Simulation summary

alpha-B6O | r²SCAN, Reuss's bound at 300 K | BR (300 K, r2SCAN): 224.9 GPa [experimental value: bulk modulus 228 GPa]
BaZr(BO3)2 (R-3) | r²SCAN, Reuss's bound at 300 K | BR (300 K, r2SCAN): 82 GPa
Li2ZrN2 (P-3m1) | r²SCAN, Reuss's bound at 300 K | BR (300 K, r2SCAN): 125.7 GPa
Eu3ErGa2 (Pmc2_1) | r²SCAN, Reuss's bound at 300 K | BR (300 K, r2SCAN): 28.1 GPa
PtAlGe (F-43m) | r²SCAN, Reuss's bound at 300 K | BR (300 K, r2SCAN): 131.6 GPa
AgLaO2 (R-3m) | r²SCAN, Reuss's bound at 300 K | BR (300 K, r2SCAN): 97 GPa
Ag7Sn (Fm-3m) | r²SCAN, Reuss's bound at 300 K | BR (300 K, r2SCAN): 86.4 GPa
Na24BeTe7F12 (Amm2) | r²SCAN, Reuss's bound at 300 K | BR (300 K, r2SCAN): 30.4 GPa
MoZn9 (P-3m1) | r²SCAN, Reuss's bound at 300 K | BR (300 K, r2SCAN): 103.5 GPa